First-principles data

monoclinic In3Ga2P5 (space group C2), As atom occupying a P lattice site (As_{P}) (site 1 of 3), 1 in every 15 substituted | r²SCAN | ΔE_sub 0.1 eV
wurtzite indium arsenide, Li atom occupying an In lattice site (Li_{In}), 1 in every 18 substituted | r²SCAN | ΔE_sub 1.2 eV
triclinic Cd5ZnS2Te4 (space group P1), Sb atom occupying a Te lattice site (Sb_{Te}) (site 3 of 4), 1 in every 8 substituted | HSE06 (remark: doubtful: it includes the strain energy of another functional's geometry) | ΔE_sub 1.9 eV
Ba2SiO2S2 (space group P21/m), Cl substituting for S (5-fold site), 1 in 8 | HSE06 | ΔE_sub 1.0 eV
α-iron disilicide, Ru atom occupying a Fe lattice site (Ru_{Fe}), 1 in every 8 substituted | TM | ΔE_sub 0.3 eV
trigonal Hf2SnS3Se3 (space group P3m1), In atom occupying a Sn lattice site (In_{Sn}), 1 in every 4 substituted | rMS-RPBEl (remark: doubtful: it includes the strain energy of another functional's geometry) | ΔE_sub 0.8 eV
hexagonal Ni2Si3 (space group P6_3/mmc), Al atom occupying a Ni lattice site (Al_{Ni}), 1 in every 12 substituted | r²SCAN | ΔE_sub 1.8 eV
orthorhombic In4Ga3P6As (space group Imm2), S atom occupying a P lattice site (S_{P}) (site 6 of 6), 1 in every 12 substituted | r²SCAN | ΔE_sub 0.4 eV
rhombohedral SrNiSi2 (space group R-3m), Sb atom occupying a Si lattice site (Sb_{Si}), 1 in every 16 substituted | PET-OMat-S (machine-learned potential) | ΔE_sub 0.5 eV
chalcopyrite zinc germanium phosphide (space group I-42d), Bi atom occupying a Ge lattice site (Bi_{Ge}), 1 in every 16 substituted | vdW-DF (remark: doubtful: it includes the strain energy of another functional's geometry) | ΔE_sub 1.8 eV
trigonal AuAg8In3 (space group P3m1), Cd atom occupying an Ag lattice site (Cd_{Ag}) (site 7 of 8), 1 in every 32 substituted | HSE06 (remark: doubtful) | ΔE_sub -0.1 eV
orthorhombic In3P2As (space group Pmm2), Ge atom occupying an As lattice site (Ge_{As}), 1 in every 4 substituted | PET-MAD-S 1.6+D3(BJ) (machine-learned potential) | ΔE_sub 1.5 eV